HfVO4 (P-421m), keeping the HfNbO4 lattice | PBEsol+SOC | mean density of states in a window of roughly ±0.4 eV centred on EF: 0.386 states/eV per atom | maximum spin magnetic moment on a single atom: 1.019 Bohr magnetons | maximum absolute local orbital moment: 0.028 Bohr magnetons
In2Ga2P3As (R3m) | HSE06 hybrid DFT (remark: doubtful: it includes the strain energy of another functional's geometry) | ΔHf: -0.4 eV atom⁻¹